Calculated properties

Task: estimate the PW91 result for palladium monogermanide in P2_13 (remark: doubtful: it includes the strain energy of another functional's geometry).
Answer: enthalpy of formation -0.32 eV atom⁻¹

Q: What does SevenNet-0+D3(BJ) (machine-learned potential) give for AlGaBP3 in Pm?
A: The K0 is 98 GPa.

Q: What does PBE0@PBE give for the (11-20) surface of CaCN2 in R-3m (7.4 Å film)?
A: The calculated direct band gap is 4.961 eV.

Task: estimate the DFT (PBE) result for the neutral F_i defect in TaWS2Se2 in P3m1 (simulation box of 24 atoms) (remark: doubtful).
Answer: D(E) averaged from about 0.4 eV below to about 0.4 eV above EF 0.335 states/eV per atom